Computed values

Formula	Case	Theory	Result
α-Al2O3	complex formed by a Zr-on-Al substitution and a Ca-on-Al substitution, charge -1, spin 1/2, about C3 symmetry, nucleus: Al with 6 O at 1.81 to 2.00 Å, 2.89 Å from the atom with the most spin, mean of 3 alike	HSE06	quadrupole coupling eQVzz/h of ²⁷Al 4.65 MHz; field-gradient asymmetry η 0.81; net spin on the atom (in its Voronoi cell) 0.002 electrons; net s spin on the atom (in its PAW sphere) 0.001 electrons; net d spin on the atom (in its PAW sphere) 0.001 electrons
AlN	complex formed by a missing Al atom and a Zn-on-Al substitution, charge -1, spin 3/2, about Cs symmetry, nucleus: Al with 4 N at 1.84 to 1.89 Å, 1.84 Å from the atom with the most spin, mean of 2 alike	HSE06	quadrupole coupling eQVzz/h of ²⁷Al -4.22 MHz; field-gradient asymmetry η 0.06; net spin on the atom (in its Voronoi cell) 0.004 electrons; net s spin on the atom (in its PAW sphere) -0.003 electrons; net p spin on the atom (in its PAW sphere) -0.004 electrons; net d spin on the atom (in its PAW sphere) 0.005 electrons